InTlS2 in I4/mcm by HSE06 => DOS within ~0.2 eV of EF 0.120 states/eV per atom
ZnSi in #166 by BEEF-vdW => DOS within ~0.2 eV of EF 0.389 states/eV per atom, direction-averaged Drude plasma frequency 11.24 eV, Drude ħω_p (ab-plane component) 11.78 eV, Drude plasma energy ħω_p along the c axis 10.08 eV, directionally averaged resistivity–mean free path product 5.563 10⁻¹⁶ Ω m², basal-plane ρλ 5.115 10⁻¹⁶ Ω m²
Mg2CdZnTe4 in #115, +3% biaxial strain in (110), no Poisson relaxation by LDA+U (remark: without LO-TO splitting) => highest optical phonon frequency at Γ 276 cm⁻¹
Ca3PN3 in #123 by MS0 => V/N 15.5 Å³ per atom
GeSn4C in #8 by HSE06 => calculated bandgap energy 0.00 eV
BaMgZn2 in #225 by HSE06 => DOS within ~0.2 eV of EF 0.648 states/eV per atom, mean Fermi velocity ⟨vF⟩ 4.318 10⁵ m/s
KLi2P in #59 by PET-OMAD-S+D3(BJ) (machine-learned potential) => GH 16.59 GPa, E_VRH 40.95 GPa, Poisson's ratio (Hill) 0.234, speed of sound (longitudinal, polycrystalline) 5.189 km s⁻¹, polycrystalline transverse sound velocity 3.058 km s⁻¹, Debye temperature from elastic constants 373.9 K
YCuSnSeS2 in #9 by optB88-vdW (remark: doubtful: it includes the strain energy of another functional's geometry) => enthalpy of mixing ΔH_mix from the Ama2 end members YCuSnS3 and YCuSnSe3 -2.405 meV per atom
Cd2AsAt in #122 by SCAN => V/N 34.5 Å³ per atom
TaWSi2C4 in #156 by PET-OMAD-S (machine-learned potential) => V/N 11.8 Å³ per atom
KMg4P3 in R-3m by DD-r²SCANH => calculated direct band gap 2.728 eV
Ca2Sn in #225, using the Ca2Ge cell parameters by M08-SO => calculated bandgap energy 2.74 eV [observed: unstrained Ca2Sn (Pnma): band gap 0.9 eV (298 K, from conductivity slope or optical absorption edge, not stated which)]
Sc3AuO6 in #2 by MACE-MPA-0 (machine-learned potential) => K0 136 GPa
LaOH in #216 by r2SCAN => lattice constant a 5.673 Å, mass per unit volume 5.672 g/cc, average nearest-neighbour interatomic distance 2.457 Å, mean separation ⟨d⟩ between lanthanum and its 8 closest neighbors 2.457 Å
LiNbTeO6 in #146 by PET-OMat-S (machine-learned potential) (remark: without LO-TO splitting) => highest optical phonon frequency at Γ 842 cm⁻¹
TlYTe2 in #160 by PBEsol => K0 35 GPa